Q: What does r2SCAN+rVV10 give for the reaction MoCl5 → MoCl4* + Cl* at a full inhibitor layer of 3-hexyne (bound by hexyne → C6H9* + ½ H2; 2.7 per nm²), less one molecule per cell, on bare Cu(111) (1.48 nm² cell) (remark: not checked against measurements; the inhibitors move aside, over an unknown barrier)?
A: The reaction energy to the adsorbed products, relative to the separated reactants is -3.59 eV.

Q: What does RPBE//rev-vdW-DF2 give for the reaction TiBr4* + SiH3* → TiBr3* + SiH3Br* on Si-terminated C54-TiSi2(111) (remark: this method puts whole depositions too far uphill; a pose with a barely broken bond is lower)?
A: The energy change of the surface reaction, each species adsorbed on its own is 0.03 eV.

Q: What does r2SCAN+rVV10 give for the reaction MoO2Cl2 → MoO2Cl* + Cl* at a full inhibitor layer of butanoic acid (bound by nPrCOOH → C4H7O* + O* + ½ H2; 3.9 per nm²), less one molecule per cell, on bare Mo(110) (1.54 nm² cell) (remark: not checked against measurements)?
A: The reaction energy to the adsorbed products, relative to the separated reactants is -2.38 eV.

Task: estimate the optB88-vdW//r2SCAN+rVV10 result for the reaction MoF6 → MoF6* (between the inhibitors) at a full inhibitor layer of butylphosphonic acid (bound by BuPO3H2 → PC4H10O3* + ½ H2; 5.6 per nm²), less one molecule per cell, on bare TiN(100) (1.78 nm² cell) (remark: not checked against measurements).
Answer: reaction energy to the adsorbed products, relative to the separated reactants -2.81 eV

Q: What does rev-vdW-DF2 give for PH$_2$* → PH* + H* on the Al-terminated θ-CuAl$_2$(001) surface (remark: not checked against measurements)?
A: The energy change of the surface reaction, each species adsorbed on its own is -0.42 eV.

Q: What does r2SCAN+rVV10 give for the reaction tBuCOOH → O2CtBu* + H* (by O-H scission, opening one of the surface's Si-N bonds; tBuCOOH = pivalic acid) on a-Si$_3$N$_4$ surface bearing 4.3 NH$_2$ groups and 4.3 NH groups per nm² (simulation cell cross-section 1.16 nm²) (remark: not checked against measurements; its edge-sharing tetrahedra may be unusually reactive; one patch of a glass that a learned potential made; the slab has a lower form)?
A: The reaction energy to the adsorbed products, relative to the separated reactants is -1.42 eV.

Q: What does rev-vdW-DF2 give for the dissociation of adsorbed SiH$_2$Cl$_2$ into adsorbed SiHCl$_2$ and H on Rh(211) (remark: not checked against measurements)?
A: The energy change of the surface reaction, each species adsorbed on its own is -1.75 eV.

Task: estimate the optB88-vdW//r2SCAN+rVV10 result for the reaction [C2H5O]* + MoO2Cl2 → Cl* + [C2H5O]MoO2Cl at a full inhibitor layer of ethanol (bound by EtOH → C2H5O* + ½ H2; 5.4 per nm²) on clean Co(0001) (simulation cell cross-section 1.47 nm²) (remark: not checked against measurements).
Answer: reaction energy to the adsorbed products, relative to the separated reactants -1.53 eV

Task: estimate the RPBE//rev-vdW-DF2 result for MoO(NH)(OH)* decomposition to MoO$_2$(NH)* + H* over Mo/N-terminated β-Mo$_2$N(001) (remark: this method puts whole depositions too far uphill).
Answer: energy change of the surface reaction, each species adsorbed on its own -0.54 eV

Task: estimate the RPBE//rev-vdW-DF2 result for the C$_2$H$_5$* fragmentation step giving CH$_3$* + CH$_2$* on an Ru(0001) slab (remark: not checked against measurements).
Answer: energy change of the surface reaction, each species adsorbed on its own -0.11 eV

Q: What does RPBE//rev-vdW-DF2 give for the reaction WO2Cl2* + BH2* → WO2Cl* + BH2Cl* on W(110) (remark: this method puts whole depositions too far uphill; a pose with a barely broken bond is lower)?
A: The energy change of the surface reaction, each species adsorbed on its own is -0.05 eV.

Task: estimate the ωB97M-V//r2SCAN+rVV10 result for the reaction Hf(NMe2)4 → HfC8H24N4(H)* (in which the surface's O-H bond parts, with what it took from the surface in brackets; Hf(NMe2)4 = tetrakis(dimethylamido)hafnium) at a full inhibitor layer of hexanethiol (bound by HexSH + OH* → C6H13S* + H2O; 4.2 per nm²) on OH-terminated amorphous HfO$_2$ (6.7 OH nm⁻²) (simulation cell cross-section 1.19 nm²) (remark: not checked against measurements; one patch of a glass that a learned potential made; other bonds change too).
Answer: reaction energy to the adsorbed products, relative to the separated reactants -0.79 eV